Calculated properties

| Compound | Symmetry | Case | Theory | Remark | Result |
|---|---|---|---|---|---|
| ZrHfO<sub>4</sub> | Pc, monoclinic | (N<sub>O</sub> + Sr<sub>Hf</sub>) complex, polar orthorhombic phase, Hf and Zr in alternate (001) planes, charge +2, spin 1/2, on the O site with 2 Hf and 1 Zr at a mean 2.11 Å, about C1 symmetry, nucleus: Hf with 7 O at 2.01 to 2.35 Å and 1 N at 2.65 Å, 2.65 Å from the atom with the most spin | r2SCAN on HSE06 geometries | the isotropic part lacks core polarization | isotropic component of the ¹⁷⁷Hf hyperfine tensor 2.76 MHz; dipolar ¹⁷⁷Hf hyperfine coupling constant T (A∥ = a<sub>iso</sub> + 2T) 0.60 MHz |
| GeH(GeH<sub>3</sub>)(OH)-GeH<sub>3</sub> germanium cluster model with its Ge-Ge bond oxidized by H<sub>2</sub>O<sub>2</sub> and HF in aqueous solution | - | 3 additional explicit water molecules, 1 M preassociated etchant, stepwise oxidation | ωB97M-V/C-PCM//B3LYP-D4 | this method missed its lab check; the change with temperature is unreliable; ωB97M-V's barriers for Ge and SiGe are far above those from measured etch rates | log10(k<sub>Eyring</sub>/s⁻¹) per bond at 80 °C with 1 mol/L pre-associated etchant -8.5 |
| amorphous oxide of In and Ga in the atomic ratio 2:1 | - | O atom (bonded to 3 In and 1 Ga; 2.53 Å from the defect) at interstitial H (charge +1; as a hydroxyl; nearest metals In at 2.3 Å, In at 2.6 Å, In at 2.7 Å, In at 2.7 Å and Ga at 3.0 Å) | r2SCAN | such values missed their lab check; a learned potential made the glass | C_Q(¹⁷O) -2.14 MHz; EFG asymmetry parameter η 0.88 |
| surface reaction SiH<sub>2</sub>I<sub>2</sub>_ad → SiHI<sub>2</sub>_ad + H_ad on Si-terminated Mo<sub>3</sub>Si(110) in the presence of 8.9 coadsorbed Cl per nm² | - | 1.35 nm² of surface per periodic cell | rev-vdW-DF2 | this method missed its lab check on clean surfaces' barriers; the barrier may be too high, as the path starts above the reactants' lowest state; the surface itself rearranges; the layer rearranges into a higher form than its reference, and a lower one may exist | E<sub>TS</sub> relative to the gas-phase reactant 2.06 eV |
| pristine (110) facet of Ta | - | ordered monolayer of the alkyne C12H5F17 (R-C≡CH → RCC* + ½ H2, R = 1H,1H,2H,2H-perfluorodecyl), 1-molecule cell, 2.61 molecules/nm² | rev-vdW-DF2 | - | gauche defect count of the molecular tails 1 per cell; mean number of adsorbate–substrate bonds 6 per molecule; mean C_ads–Ta_surf bond length 2.23 Å |
| supported Fe_5 cluster on bare AlN(10-10) | - | putative global minimum, unreacted with the surface | rev-vdW-DF2 | the same calculation in r2SCAN+rVV10 missed its lab check | E<sub>b</sub> = [n E<sub>adatom</sub>/slab − E<sub>cluster</sub>/slab − (n − 1) E<sub>slab</sub>]/n 1.14 eV; energy to remove one atom from the cluster as an isolated adatom 1.79 eV; formation energy per atom relative to the bulk metal 1.35 eV; average energy per atom needed to remove all atoms of the cluster from the surface to vacuum as free atoms 3.68 eV; energy cost of dividing into two surface-bound clusters with 3 and 2 atoms 1.70 eV |
| the reaction N(CH3)2* → CH3NCH2* + H* on Al/Cu-terminated η2-CuAl(001) (axes b < c < a) | - | - | harmonic transition-state theory on RPBE//rev-vdW-DF2 | the barrier may be too low, as DFT didn't follow the whole path | log10 of the rate constant of the forward reaction in s⁻¹ at 200 °C 5.6; log10 of the rate constant of the forward reaction in s⁻¹ at 300 °C 6.9; log10 of the rate constant of the forward reaction in s⁻¹ at 400 °C 7.9; log10 of the reverse rate coefficient in s⁻¹ per surface site at 300 °C, for unit coverages of the reacting species 8.1 |
| β-Si<sub>3</sub>N<sub>4</sub>(0001) with 6.0 NH<sub>2</sub>/nm² and 6.0 NH/nm² | - | band of the antisymmetric C-H stretch of CH3 bonded to O (4 modes per cell) at the reacting site after the step N-H* + SiPh(OMe)3 → N-SiPh(OMe)2* + MeOH, cell covering 1.5 square nanometres | PBEsol | not checked against measurements; the product may have lower forms | per-cell infrared absorption intensity for light polarized normal to the surface 10 km/mol |
| Ga transport along the (11-21)/[1-100] symmetric tilt grain boundary in hexagonal close-packed Ru | - | - | PBEsol | the same calculation in r2SCAN missed its lab check | Q along [1-100] (formation + migration) 3.34 eV; Q along [11-2-6] (formation + migration) 3.42 eV; activation energy difference relative to bulk diffusion, along the easiest direction -1.59 eV; Q<sub>gb</sub>,min − Q<sub>bulk</sub> + E<sub>seg</sub> -2.24 eV |
| Ni<sub>2</sub>Si | Pnma, orthorhombic | Cu hopping between interstitial positions, lattice constants ordered as b < a < c | optB86b-vdW on r2SCAN geometries | not checked against measurements | migration barrier E<sub>m</sub> (∥ [010]) 0.39 eV; migration energy for three-dimensional diffusion 0.55 eV; solution energy at the highest saddle point, relative to bulk Cu 3.92 eV |
| TaN | P-6m2 | dissolved Os, rich limits set by the pure elements or spontaneous vacancies, ignoring other compounds | RPBE on r2SCAN geometries | the same calculation in r2SCAN missed its lab check | equilibrium activation energy Q for diffusion via Ta vacancies in the Ta-rich limit, measured from its lowest-energy site 5.43 eV; Q (V_Ta mechanism, equilibrium, N-rich, from the most stable site) 3.54 eV |
| fivefold-coordinated site on ScF<sub>3</sub>(100) | - | reaction Sc* + 3 F* + 3 Htfac(g) → Sc vacancy + Sc(tfac)3(g) + 3 HF(g) (tfac = trifluoroacetylacetonate) at a top Sc atom (originally bonded to 5 F), simulation cell with a 1.62 nm² cross-section parallel to the surface | r2SCAN+rVV10 | this method missed its lab check on which materials etch; includes a rearrangement of the surface; the vacancy's form may be peculiar to r2SCAN+rVV10 | overall reaction energy, normalised to the number of atoms removed 3.98 eV |
| monoclinic HfO<sub>2</sub> | - | Fe<sub>i</sub> center, spin-polarized, total moment 4 μB at charge state +2 and 3 μB at charge state +1 | HISS | the host also self-traps holes; such values missed their lab check | emission FWHM at 0 K for hole capture in charge state +1 0.53 eV |
| amorphous multicomponent oxide with In, Ga and Zn cations in a mole ratio of 2:1:2 | - | In atom (bonded to 6 O; 2.64 Å from the defect) at interstitial H (charge +1; as a hydroxyl; nearest metals Zn at 2.4 Å, Zn at 2.4 Å, In at 2.5 Å, In at 2.6 Å and Ga at 2.7 Å) | HSE06 on r2SCAN geometries | such values missed their lab check, which had only other elements; a learned potential made the glass | ¹¹⁵In quadrupole coupling C_Q (eQV_zz/h) -75 MHz |
| Si<sub>3</sub>Ge in the P-4m2 structure with 0.521% substitution of Si by Bi (1.9×10²⁰ cm⁻³) | - | ordered alloy, neutral dopant supercell, mm2 site bonded to 2 Si and 2 Ge, cell not relaxed after doping (undoped r2SCAN lattice), no spin-orbit | LAK on r2SCAN geometries | not checked against measurements; another form is close in energy, and other methods may prefer it | Fermi velocity relative to that of the undoped band, corrected for supercell zone folding 0.92; unfolded spectral weight at the Fermi wave vector k<sub>F</sub> 86 %; Bi character of the band at the Fermi surface 3.8 %; pre-doping band weight on the replaced atom at E<sub>F</sub> 0.4 % |
| amorphous Al2O3 on amorphous In3GaZn2O8 | - | O atom (bonded to 1 H at 1.00 Å and 2 In at 2.13 to 2.23 Å; bonded to the added H; 2.2 Å into the amorphous In3GaZn2O8 from the interface) at C on O's site with added H (charge +5; 0.7 Å into the amorphous In3GaZn2O8 from the interface) in a stack | PBEsol ΔSCF on HSE06 geometries | atoms' shifts narrowly missed their lab check; one small model of the interface; includes a wider rearrangement of the stack; an unsure alignment; atoms move off their sites | O 1s CLS vs. the same atom with the defect absent 0.76 eV; contribution of initial-state effects to the oxygen 1s XPS shift compared with the same atom without the defect 0.10 eV; O 1s chemical shift due to final-state effects, relative to the same atom in the defect-free system 0.66 eV |
| HCOOH(ads) → CHOH(ads) + O(ads) on Mo(110) at a CH<sub>2</sub>CHCHCH<sub>2</sub> precoverage of 1.8 nm⁻² | - | 1.12 nm² of surface per periodic cell | harmonic transition-state theory on optB88-vdW//rev-vdW-DF2 | the same calculation in rev-vdW-DF2 missed its lab check on clean surfaces' barriers; the layer has a lower arrangement that the search missed; the barrier may be too high, as the path starts above the reactants' lowest state | log10 of the rate constant of the forward reaction in s⁻¹ at 200 °C 9.1; log10 of the rate constant of the forward reaction in s⁻¹ at 300 °C 9.9; log10 of the rate constant of the forward reaction in s⁻¹ at 400 °C 10.4; log10 of the reverse rate coefficient in s⁻¹ per surface site at 300 °C, for unit coverages of the reacting species -1.5 |
| substitutionally Br-doped HfS<sub>2</sub> (P-3m1, 1.04% of S sites, 3.1×10²⁰ cm⁻³) | - | layered bulk, neutral dopants in a periodic supercell, undoped r2SCAN+rVV10 lattice parameters, without SOC | LAK on r2SCAN+rVV10 geometries | the same calculation in HSE06 missed its lab check | optical effective mass for E ∥ c (pure host, rigid bands, equal electron count) 2.93 m₀; Drude effective mass transverse to the c axis of the dopant-free host with the same number of electrons in rigid bands 0.507 m₀ |
| O dangling bond with three Hf back bonds close to the interface of amorphous HfO<sub>2</sub> on monolayer MoS<sub>2</sub> | - | 1.4 Å into the amorphous HfO2 from interface 2, total charge 0, reaction: O-H → bare O + H on a nearby anion | r2SCAN+rVV10 + harmonic transition-state theory | one path at one site in one model; only H's modes are counted; no tunnelling; not checked against measurements | hydrogen-to-deuterium isotope effect on the forward reaction rate at 125 °C 3.4; hydrogen-to-deuterium isotope effect on the forward reaction rate at 400 °C 2.4; reverse H/D kinetic isotope effect at 125 °C 3.6; reverse H/D kinetic isotope effect at 400 °C 2.4 |
| saddle-point configuration for an inward Si hop at the Ir(111) surface | - | 1.7 Si per nm², connecting the most stable surface site and the most stable site between 2.15 and 4.3 Å deep | rev-vdW-DF2 | the saddle leads to a state with a displaced host atom | vertical offset of Si above the highest atoms of the clean substrate -3.06 Å; Si–Ir NN distance 2.21 Å; Si Bader charge 2.03 e |
| bixbyite In<sub>2</sub>O<sub>3</sub> | Ia-3, cubic | (Ge<sub>In</sub> + Zn<sub>In</sub>) complex, charge +1, spin 1/2, on the In site with 6 O at a mean 2.18 Å and the In site with 6 O at a mean 2.19 Å, about C1 symmetry, nucleus: In with 6 O at 2.16 to 2.26 Å, 2.26 Å from the atom with the most spin | PBEsol on HSE06 geometries | a lower, rearranged state exists; the isotropic part lacks core polarization | ¹¹⁵In isotropic hyperfine constant -77.7 MHz; axial component of the ¹¹⁵In hyperfine tensor, (A∥ − a<sub>iso</sub>)/2 0.33 MHz |
| HfSiO4 | I41/amd | Co on Hf's site, net spin 5 μB at charge 0 and 4 μB at charge -1 | HSE06 | - | ε(0/−) − E<sub>v</sub> 0.89 eV; E<sub>c</sub> − ε(0/−) 6.36 eV |
| N-site-doped GaN (P63mc, [Bi]/([Bi]+[N]) = 2.78%, N_Bi = 1.2×10²¹ cm⁻³) | - | neutral dopants arranged periodically, fixed undoped r2SCAN cell, without spin-orbit interaction | TASK on r2SCAN geometries | not checked against measurements | number of free carriers per dopant atom in the host bands 0.00 |
| amorphous In-Ga oxide (In:Ga = 3:1) | - | O atom (bonded to 2 In and 1 Ga; 3.16 Å from the defect) at interstitial H (charge -1; as H on metal; nearest metals In at 1.8 Å, In at 2.1 Å, In at 2.3 Å, In at 2.8 Å and In at 3.5 Å) | r2SCAN | not checked against measurements; a learned potential made the glass; usually not the lowest form at this charge; without the cell's charged background, about 0.2 eV higher per unit of positive charge; with the core hole its sign may differ | initial-state O 1s binding energy relative to the average for oxygen in the defect-free film -0.03 eV; initial-state chemical shift of the O 1s XPS binding energy from the same atom's defect-free value 0.03 eV |
| C on O's site with added H near the interface of amorphous SiO2 on amorphous InGaZnO4 | - | 1.7 Å into the amorphous InGaZnO4 from interface 1 | HSE06 | one site in one model; shallow levels aren't counted; the passivant doesn't stay bonded at the defect; a nearby site is lower; a lower state of another sort isn't counted; includes a wider rearrangement of the stack; its depth differs with its charge | stable charge state q for any E<sub>F</sub> in the a-InGaZnO<sub>4</sub> gap 7 e |
| polar orthorhombic (Pca21) ZrO2 with La on 6.25% of the cation sites and compensating vacancies on 1.56% of the O sites | - | (111) film at 0% biaxial strain, one quasi-random Zr30La2O63 cell, uniform polarization reversal through the tetragonal structure | PBEsol | the same calculation in r2SCAN+rVV10 missed its lab check; real films switch at far lower fields | intrinsic coercive field from max. dE/dP along the path, forward switching 8.8 MV/cm; intrinsic E<sub>c</sub> from the steepest slope of the path (backward) 3.4 MV/cm |
| amorphous InGaZnO4 (cooled at 3 K/ps) | - | O atom (bonded to 2 In and 2 Zn at 1.96 to 2.20 Å), defect-free, quenched sample 6 | LAK on r2SCAN geometries | such values missed their lab check; a learned potential made the glass | C_Q(¹⁷O) 3.31 MHz |
| hexagonal BN | - | (C<sub>N</sub> + O<sub>N</sub>) complex, at the measured lattice, charge +1, spin 1/2, about Cs symmetry, nucleus: B with 1 N at 1.40 Å, 1 C at 1.49 Å and 1 O at 1.49 Å, 1.49 Å from the atom with the most spin | r2SCAN on HSE06 geometries | in a test radical the isotropic part was over 25% off the all-electron value | isotropic ¹¹B hyperfine coupling constant -21.8 MHz; b(¹¹B) (A∥ = a + 2b) -2.75 MHz |
| V_N–F complex near the Si<sub>3</sub>N<sub>4</sub>/polar GaN interface | - | 5.1 Å into amorphous Si<sub>3</sub>N<sub>4</sub> from interface 1 (Ga face, (0001), of GaN) | HSE06 | one site in one model; this method missed its lab check | isotropic part of the 29Si hyperfine tensor at the atom with the largest spin, charge state +1 -1116.6 MHz |
| phosphorus atom adsorbed on the (111) surface of platinum | - | P at 2.1 at./nm², strongest binding site | RPBE on rescaled rev-vdW-DF2 geometries | the same calculation in rev-vdW-DF2 missed its lab check on pure metals | phosphorus adsorption energy ΔE<sub>ads</sub> referenced to PH<sub>3</sub>(g) − 3/2 H<sub>2</sub>(g) (negative values are exothermic) -1.97 eV |
| isolated system of one neutral technetium atom and one neutral rhenium atom | - | lowest state identified, atoms colliding head-on, vs. initial relative kinetic energy | scalar-relativistic CCSD(T) | not checked against measurements; lacks spin-orbit coupling, which matters here | minimum internuclear distance at a collision energy of 30 eV 1.374 Å |
| surface reaction AlH(CH<sub>3</sub>)<sub>2</sub>(a) → AlH(CH<sub>3</sub>)(a) + CH<sub>3</sub>(a) on Al-terminated Al<sub>3</sub>Ti(110) with F preadsorbed at 15.0 atoms nm⁻² | - | 1.4 nm² of surface per periodic cell | r2SCAN+rVV10//rev-vdW-DF2 | the same calculation in rev-vdW-DF2 missed its lab check on clean surfaces' barriers; the surface itself rearranges; the layer rearranges into a lower form than its reference; the layer has a lower arrangement that the search missed; the barrier may be too high, as the path starts above the reactants' lowest state; the saddle has no imaginary mode on a rigid slab; the layer rearranges into a higher form than its reference, and a lower one may exist; may include a further rebuilding of the surface; the saddle is mainly another motion than the bond's breaking | E<sub>a</sub> of the reverse step, with the products adsorbed apart as the reference 2.94 eV |